| crystal | theory | orbital-resolved DOS at EF for Dy 5d (eV⁻¹ per Dy atom) | orbital-resolved DOS at EF for Mn 3d (eV⁻¹ per Mn atom) |
|---|---|---|---|
| C15 DyMn2 | DFT (r2SCAN) | 0.63 | 0.48 |